formula  space group  case  theory  result  experimental value
anti-PbCl2-type Rb2Te (110)  -  slab thickness = 9.4 Å  HSE06 hybrid DFT  E_vac − E_VBM 3.55 eV  Rb2Te (phase not stated): ionisation energy 3.7 eV (photoemission threshold)
RbKAgP (rubidium potassium silver phosphide)  P2_1/m, No. 11  -  HSE06 hybrid DFT  volume per atom 30.3 Å3/atom  -